First-principles data

As₄Ni₃PdTiZr₂ (Pm), free holes | r2SCAN + spin-orbit coupling (remark: The undoped crystal's own electrons and holes change the coefficient by 10 μV/K or more up to 10²⁰ per cm³ at 300 K, up to 10²¹ at 600 K and up to 10²¹ at 900 K, and the second set's often at heavier doping and lower temperature too. Those values, of which some even have their sign reversed, hang on the overlap, and on giving electrons and holes the same relaxation time. r2SCAN can close a real gap. HSE06 gives these bands no gap) | Seebeck coefficient S at T = 600 K and doping concentration 1e+18 cm⁻³: -10 uV/K | Seebeck coefficient S at T = 600 K and doping concentration 1e+19 cm⁻³: -9 uV/K | Seebeck coefficient S at T = 600 K and doping concentration 1e+20 cm⁻³: -3 uV/K | Seebeck coefficient S at T = 600 K and doping concentration 1e+21 cm⁻³: 32 uV/K
O₄SeSiY₂ (Pbcm), free holes | HSE06 + spin-orbit coupling | Seebeck coefficient S at T = 600 K and doping concentration 1e+18 cm⁻³: 718 uV/K | Seebeck coefficient S at T = 600 K and doping concentration 1e+19 cm⁻³: 520 uV/K | Seebeck coefficient S at T = 600 K and doping concentration 1e+20 cm⁻³: 321 uV/K | Seebeck coefficient S at T = 600 K and doping concentration 1e+21 cm⁻³: 118 uV/K